Calculated properties

BaZrO₃ (perovskite, 8 f.u.) with Mg-for-Zr substitution (×1) and O vacancy (×1) (lowest-energy configuration found, relaxed at zero stress, space group Cm, pseudocubic axes a ≤ b ≤ c, single domain, clamped, 0 K) was studied in DFT-PBEsol (remark: the same calculation in r2SCAN+rVV10 missed its lab check; functionals disagree on whether it's polar; the cell is polar, so this may be a frozen ferroelectric's response), where its lowest principal static permittivity equals 38.6, its middle principal static permittivity equals 44.8 and its highest principal static permittivity equals 51.8.

TiO₂ (anatase, 16 f.u. cell, 1 S in place of O) (stress-free, space group P1, the ideal anatase cell's axes a ≤ b, single domain at 0 K and fixed strain) was studied in r2SCAN+rVV10 with PBEsol's Born charges and ε∞ (remark: this method missed its lab check; functionals give different space groups; the cell is polar, so this may be a frozen ferroelectric's response), where its lowest principal static permittivity equals 29.2, its middle principal static permittivity equals 48.6 and its highest principal static permittivity equals 75.4.